Computed values

| Crystal | Space group | System | Functional | Remark | Result |
|---|---|---|---|---|---|
| reaction star-C4* → CCC* + C* on Al/Sc-terminated Al3Sc(111) | - | star-C4: three bare carbon atoms around a fourth | RPBE//rev-vdW-DF2 | not checked against measurements; an adsorbed atom has sunk below the surface | reaction energy (each species adsorbed separately) -0.30 eV |
| NH2/NH-terminated β-Si3N4(0001) (6.0 NH2 nm⁻², 6.0 NH nm⁻²) | - | reaction N-H* + HfBr4 → N-HfBr3* + HBr (first ligand exchange), 1.50 nm² cell | rev-vdW-DF2//r2SCAN+rVV10 | r2SCAN+rVV10 missed its lab check on barriers; a lower path may exist | transition-state energy (relative to the separated reactants) -0.31 eV; reverse barrier (from an intermediate) 0.62 eV |
| gas-phase reaction Co(MeCp)(cod) + NH3 → Co(NH2)(cod) + MeCpH | - | cod: 1,5-cyclooctadiene | CCSD(T)//PBE0-D3(BJ) | not checked against measurements; a ground state's spin is unsure | reaction enthalpy at 298 K 237.0 kJ/mol |
| α-gallium mononitride | - | Na(Ga) center, charge +1, spin 3/2, about C3v symmetry, nucleus: Ga with 4 N at 1.94 to 2.01 Å, 4.95 Å from the atom with the most spin | PBEsol on HSE06 geometries | the isotropic part lacks core polarization | isotropic ⁶⁹Ga hyperfine coupling a -4.34 MHz; axial ⁶⁹Ga hyperfine coupling b (A∥ = a + 2b) -0.13 MHz |
| interstitial H in amorphous In-Ga oxide (In:Ga = 2:1) | - | mean over sites, Fermi level at the conduction band minimum, against ½H2 | HSE06 (relaxed in HSE06) | a learned potential made the glass; not checked against measurements; some of its traps are shallow in r2SCAN, and may ionise in a larger cell | formation energy (charge -1) 1.00 eV |
| the gas-phase reaction Co(triaz)2 → Co(triaz) + triaz | - | triaz: 1,3-diisopropyltriazenido | a collision-limit estimate on r2SCAN-D4//PBE0-D3(BJ) | not checked against measurements; a ground state's spin is unsure | log10 of an upper bound on the high-pressure rate constant in s⁻¹ (200 °C) -19.1; log10 of an upper bound on the high-pressure rate constant in s⁻¹ (300 °C) -12.3; log10 of an upper bound on the high-pressure rate constant in s⁻¹ (400 °C) -7.4 |
| the aqueous cleavage of the Si-N bond of Si(NH2)2(OH)-NHSiH3 (a cluster model of silicon nitride) by water (helped by F⁻) | - | 3 further explicit waters, etchant at 1 mol/L, associative path | B3LYP-D4/C-PCM | this method missed its lab check; ωB97M-V's Si-N barriers are far below those from measured etch rates | Gibbs energy rise at 25 °C (between the two points that set ωB97M-V's barrier) 74.9 kJ/mol |
| pyridine adsorbed on Si(110), with one H on each top Si atom | - | coverage 0.80 per nm², intact | r2SCAN+rVV10 | - | shortest nonbonded distance from adsorbate C to surface H 2.76 Å |
| h-boron nitride | - | Mo(B) center | r2SCAN+rVV10 | - | distance from the Mo atom to its nearest neighbour, N (charge -2) 2.03 Å; displacement of the Mo atom from the lattice site (charge -2) 1.49 Å |
| Nb substituting for one Si atom in the top layer of the Ni/Si-terminated NiSi(111) surface | - | axes b < a < c | RPBE on rescaled rev-vdW-DF2 geometries | the same calculation in rev-vdW-DF2 missed its lab check on pure metals | substitution energy (Nb taken from solid Nb, Si returned to solid Si) 1.14 eV; segregation energy (from the like site 4.9 Å deep, negative if this site is favored) -0.41 eV |
| monoclinic hafnium dioxide | P21/c | nearest-neighbor Sn(Hf)–Sn(Hf) pair, charge 0, atom: Sn with 7 O at 2.04 to 2.43 Å, part of the defect | r²SCAN | - | Bader charge of Sn (ground state) 2.56 e |
| MgO | Fm-3m | N on O's site, charge 0, spin 1/2, about D3d symmetry, nucleus: O with 6 Mg at 2.10 to 2.12 Å, 2.96 Å from the atom with the most spin, mean of 6 alike | HSE | - | isotropic ¹⁷O hyperfine coupling a -6.31 MHz; axial ¹⁷O hyperfine coupling b (A∥ = a + 2b) -4.47 MHz; quadrupole coupling eQVzz/h of ¹⁷O -0.32 MHz; field-gradient asymmetry η 0.52; net spin on the atom (in its Voronoi cell) 0.024 electrons; net s spin on the atom (in its PAW sphere) 0.001 electrons |